Q: What does r2SCAN+rVV10 give for the (10-11) surface of Sc2BiSb (space group P63/mmc) (ending in Sc over Sb)?
A: The work function Φ is 3.03 eV.

Q: What does r²SCAN give for the (001) surface of Sr2CuRuO6 (space group #87) (outermost layer O, subsurface 2 Sr)?
A: The work function Φ is 3.36 eV.

Q: What does r²SCAN give for the (001) surface of orthorhombic TiNiSi (outermost layer Ti, subsurface Si)?
A: The work function Φ is 3.92 eV.

Q: What does r²SCAN give for the (110) surface of Tm2Au2In (space group #127) (outermost layer Tm, subsurface Au)?
A: The work function Φ is 3.44 eV.

Task: estimate the r²SCAN result for the (110) surface of Sc6Rh7Al16 (space group Fm-3m) (ending in half a plane of Al over 2 Sc).
Answer: work function Φ 4.03 eV

Task: estimate the r2SCAN+rVV10 result for the (20-1) surface of Sn4Se3S2 (space group #12) (outermost layer S, subsurface Sn).
Answer: work function Φ 4.94 eV

Q: What does r²SCAN give for the (10-11) surface of R-phase Mg23Al30 (outermost layer Al, subsurface Mg)?
A: The work function Φ is 3.91 eV.

Q: What does r2SCAN+rVV10 give for the (001) surface of BaPd2SnBi (space group #11) (outermost layer Pd, subsurface 2 Bi)?
A: The work function Φ is 4.53 eV.

Task: estimate the r²SCAN result for the (001) surface of Sc3Sb2Se (space group #71) (outermost layer half a layer of ScSe, subsurface Sc).
Answer: work function Φ 3.02 eV

Task: estimate the r²SCAN result for the (001) surface of ScHf2Fe3 (space group #123) (outermost layer Sc, subsurface Fe).
Answer: work function Φ 3.14 eV

Q: What does r²SCAN give for the (110) surface of CuAu3 (space group Pm-3m) (ending in half a plane of Au over CuAu)?
A: The work function Φ is 4.93 eV.

Task: estimate the r²SCAN result for the (100) surface of ScTiFe4 (space group #216) (outermost layer 2 Fe, subsurface Ti).
Answer: work function Φ 3.97 eV

Task: estimate the r²SCAN result for the (021) surface of CrFe3Al2 (space group #65) (outermost layer half a layer of Fe, subsurface Al and Fe).
Answer: work function Φ 4.15 eV

Q: What does r²SCAN give for the (0001) surface of YIr3 (space group #166) (outermost layer half a layer of Ir, subsurface Y)?
A: The work function Φ is 2.99 eV.

Q: What does r²SCAN give for the (100) surface of MnFeCuGe2 (space group #51) (outermost layer FeGe2, subsurface MnCu)?
A: The work function Φ is 4.65 eV.

Task: estimate the r²SCAN result for the (110) surface of TaNb4C4 (space group #87) (outermost layer Ta, subsurface NbC).
Answer: work function Φ 3.16 eV

Q: What does r²SCAN give for the (01-12) surface of Rh3ZnIn3 (space group #166) (outermost layer RhZnIn, subsurface Rh2In2)?
A: The work function Φ is 4.20 eV.

Q: What does r²SCAN give for the (210) surface of La2InGe2 (space group #127) (outermost layer Ge, subsurface Ge and La)?
A: The work function Φ is 3.43 eV.

Q: What does r²SCAN give for the (110) surface of Pt5Ga3 (space group Cmmm) (ending in half a plane of Pt over Ga)?
A: The work function Φ is 4.82 eV.

Q: What does r²SCAN give for the (11-20) surface of rhombohedral trinickel diselenide (outermost layer half a layer of Ni, subsurface 2 Ni)?
A: The work function Φ is 4.60 eV.

Task: estimate the r²SCAN result for the (001) surface of LaNiSb2 (space group #129) (outermost layer half a layer of Sb, subsurface La).
Answer: work function Φ 4.75 eV

Task: estimate the r2SCAN+rVV10 result for the (110) surface of Cu2HgGeTe3S (space group #8) (outermost layer Hg, subsurface Te).
Answer: work function Φ 4.87 eV

Task: estimate the r²SCAN result for the (0001) surface of LaRhSn (space group #189) (outermost layer La3Rh, subsurface Rh2Sn3).
Answer: work function Φ 2.73 eV

Task: estimate the r²SCAN result for the (10-10) surface of ErPdZn (space group #189) (outermost layer half a layer of Zn, subsurface Pd).
Answer: work function Φ 3.80 eV